1. pristine Si–O bond near the a-HfO2/a-SiO2 interface (structural model 2), 0.7 Å into the amorphous SiO2 from interface 1, total charge 0, reaction: Si-O + H2 → Si-H + H-O: r2SCAN+rVV10 (remark: one path at one site in one model; an end point may not be fully relaxed; may include a change elsewhere in the stack; not checked against measurements) E_a,fwd 2.67 eV, reverse barrier 0.63 eV, energy of the final state relative to the initial state 2.04 eV